Crystal & Symmetry & Method & HSE06 birefringence & HSE06 refractive index \\
\hline
ZnAlSbTe & R3m & HSE06, on the structure from r2SCAN+rVV10, of the electrons alone, at long wavelengths & 0.017 & 2.940 \\